Simulation summary

r²SCAN gives Sc<sub>2</sub>Ru<sub>6</sub>BC in Fm-3m, cubic a reflectance (450 nm) of 55 %, a reflectance (550 nm) of 41 %, a reflectance (633 nm) of 43 % and a reflectance (650 nm) of 44 %.

r²SCAN gives Sr<sub>2</sub>Rh<sub>3</sub>Ge<sub>5</sub> in Ibam, orthorhombic a reflectance (450 nm) of 43 %, a reflectance (550 nm) of 50 %, a reflectance (633 nm) of 51 % and a reflectance (650 nm) of 52 %.

r²SCAN predicts that ZrGa<sub>3</sub> in I4/mmm, tetragonal has a reflectance (450 nm) of 60 %, a reflectance (550 nm) of 56 %, a reflectance (633 nm) of 51 % and a reflectance (650 nm) of 51 %.

r²SCAN gives CaLa2Ni in Cmcm a reflectance (450 nm) of 51 %, a reflectance (550 nm) of 57 %, a reflectance (633 nm) of 56 % and a reflectance (650 nm) of 56 %.